Simulation summary

HfNi11P [C2/m, #12], neutral Ni vacancy defect (next to 2 Hf, 9 Ni and 1 P), 26-site supercell by DFT (r2SCAN) => mean outward displacement of first-shell atoms from the defect site -0.038 Å, maximum displacement of a host atom from its unrelaxed position 0.181 Å
Ag2Te3Mo3O16 [C2, #5], neutral O vacancy defect (site 3 of 8), 24-site supercell by DFT (r2SCAN) => mean outward displacement of first-shell atoms from the defect site 0.177 Å, maximum displacement of a host atom from its unrelaxed position 1.605 Å